First-principles data

When an O vacancy with added 2 F near the interface of amorphous SiO2 on amorphous InGaZnO4 (model 2) (2.3 Å into the amorphous InGaZnO4 from interface 1) is calculated with DFT (r2SCAN) (remark: one site in one model; the defect moves or rebonds away from this site; an unsure charge correction; a lower structure may be missing; not checked against measurements), the binding energy of 2 F atoms relative to separate interstitials 7.0 Å into amorphous InGaZnO4 (positive if bound), Fermi level at the amorphous InGaZnO4 valence-band edge is 0.70 eV, the EB (bound if positive) relative to 2 separate interstitial F atoms at 7.0 Å in a-InGaZnO4, for EF = E_midgap(a-InGaZnO4) is 1.79 eV and the binding energy of 2 F atoms relative to separate interstitials 7.0 Å into amorphous InGaZnO4 (positive if bound), Fermi level at the amorphous InGaZnO4 conduction-band edge is 1.79 eV.